DFT results

three-coordinated Si defect (2 × Si, 1 × O neighbors) near the interface of Si(001) with Al2O3, 0.6 Å into the Si from interface 1, the upper (001) face of Si against Al2O3, total charge +1, reaction: Si-H → bare Si + H in a nearby bond
functional: HISS
remark: one path at one site in one model; the same calculation in HSE06 missed its lab check
E_TS relative to neutral passivated site + hole at Si VBM: 2.23 eV
E_fin relative to the neutral passivated site and a separate hole at the Si VBM: 1.39 eV